compound; case; method; remark; core-level Hf 4f7/2 binding energy (from the vacuum level of the adsorbate-free surface, calibrated to one measured line) [eV]
fluorinated monoclinic HfO2(001), with 7.6 bridging F per nm²; "surface Hf atom (bonded to 4 O and 2 F, and to Cl of the adsorbate; 1.0 Å below the adsorbate-free surface's top heavy atom) beside intact adsorbed MoO2Cl2, coverage 0.95 per nm²"; PBEsol ΔSCF on r2SCAN+rVV10 geometries; "its lab check passed, but had no case like this; one of several forms of this termination; the surface is metastable, as it has a lower form; partly dissociated, with a bond stretched by over 18%; its calibration, in a metal, may not carry over; less sure for a transition metal in a compound"; 22.71